Calculated properties

BC₂N (P222₁, #17), neutral N vacancy defect, (010)-oriented, in-plane biaxial strain of -0.8%, supercell size 64 atoms; PBEsol; mean outward displacement of first-shell atoms from the defect site: 0.067 Å; largest displacement magnitude among host-lattice atoms: 0.142 Å
ordered InP₀.₅Sb₀.₅(11-20) (R3m, #160), 4.4 Å slab; PBE; electron affinity: 3.6 eV
ordered LiBr₀.₇₅Cl₀.₂₅ (Pm-3m, #221), Br-site S, 1/12 substitution; PBE; total magnetic moment per cell: 0.996 μ_B; maximum spin magnetic moment on a single atom: 0.454 μ_B
intermetallic NiCuAl(010) (Cm, #8), 6.8 Å slab; PBE; density of electronic states g(E) within roughly 0.2 eV on either side of the Fermi level: 0.680 states/eV per atom
Ti₂CN(010) (Cmmm, #65), 10.6 Å slab; r2SCAN; density of electronic states g(E) within roughly 0.2 eV on either side of the Fermi level: 0.325 states/eV per atom
niobium platinum silicide NbPt₂Si₃ (Pmc2₁, #26), neutral Si vacancy defect (next to 4 Nb and 2 Pt), 24-atom simulation cell, with respect to the elemental phases; PBEsol; defect formation energy: 3.1 eV
KYF₂I₂ (R3m, #160), nanosheet, 3-layer slab; PET-MAD-S 1.6+D3(BJ) (machine-learned potential); cleavage energy: 0.7 J m-2
caesium calcium bromide(10-10) (P6₃/mmc, #194), 13.4 Å slab; PBE0@PBE; calculated bandgap energy: 6.6 eV
bcc iron(110) (Im-3m, #229), 4.0 Å slab; MEAM (force field); specific surface energy: 2.3 J m-2 [lab value: Fe (bcc, Im-3m): mean surface energy 2.1 J/m²]
lithium platinum antimonide Li₂PtSb (F-43m, #216); SevenNet-l3i5 (machine-learned potential); V/N: 16 Å³/atom
Fe2P-type Pt₂Ge; LDA; density ρ: 17.07 g/cm^3; average nearest-neighbour interatomic distance: 2.472 Å; lattice parameter a: 6.730 Å; c lattice constant: 3.442 Å; average distance from Pt to its 4 nearest neighbors: 2.589 Å [lab value: a = 6.683, c = 3.527 Å (Fe2P type)]
beta-tin(110), 8.2 Å slab; LDA; work function Φ: 4.7 eV [lab value: Sn (white tin, I41/amd): work function 4.4 eV]
titanium orthosilicate (Cmmm, #65); r2SCAN; V/N: 9 Å³/atom
Ga₃NAs₂(100) (Imm2, #44), 5.6 Å slab; PBEsol; electron affinity: 4.6 eV
HfZrSe₂Te₂ (Pm, #6), nanosheet, 2-layer slab; PBE+D3(BJ); average nearest-neighbour interatomic distance: 2.736 Å; z_max − z_min of the atomic positions: 9.774 Å; average interlayer distance d: 6.374 Å
Nb2VTiN4 (P-3m1); revPBE; density of electronic states g(E) within roughly 0.4 eV on either side of the Fermi level: 0.535 states/eV per atom
tetragonal zirconium oxide(100), 10.9 Å slab; r2SCAN+rVV10 (remark: doubtful: it includes the strain energy of another functional's geometry); specific surface energy: 1.5 J m-2 [lab value: ZrO2 (tetragonal, P42/nmc): mean surface energy 0.9 J/m² (nanostructure, surface enthalpy, nanocrystalline samples, area from XRD crystallite size, oxide melt solution calorimetry)]
Hf₂SnS₃Se₃, nanosheet; HSE06@PBE; calculated largest gap near E_F: 1.265 eV; calculated E_gap (HOMO-LUMO): 1.265 eV
sodium iron arsenide (P4/nmm, #129), neutral Fe vacancy defect, cell size N_atoms = 24; r2SCAN+rVV10; density of electronic states g(E) within roughly 0.4 eV on either side of the Fermi level: 0.435 states/eV per atom; electron spin polarization in an energy window around E_F: 5.43 %; total magnetic moment per cell: 20.07 μ_B; maximum spin magnetic moment on a single atom: 2.821 μ_B
Zn2PBr (P3m1), sheet, 4 layers; r2SCAN+D3(BJ); average nearest-neighbour interatomic distance: 2.351 Å; z_max − z_min of the atomic positions: 24.21 Å; average interlayer distance d: 6.851 Å
fcc strontium, substitutional La impurity, x_La = 6.25%; PBE; lattice parameter a: 5.975 Å; mean dopant-site bond length (CN = 12): 4.168 Å; atomic volume change ΔΩ/Ω_0: -2.012 %
titanium vanadium oxide TiVO₄ (Cmmm, #65), (100) slab, 12.8 Å slab; r2SCAN+D3(BJ)-ATM; net spin moment: 0.2 μB per atom
Ca2N, (11-20) film, about 9 Å thick, with Ba for the outermost Ca; PBEsol; density of electronic states g(E) within roughly 0.2 eV on either side of the Fermi level: 0.358 states/eV per atom
ordered W₀.₈Mo₀.₂(100) (C2/m, #12), 19.3 Å slab; PBEsol; work function Φ: 4.4 eV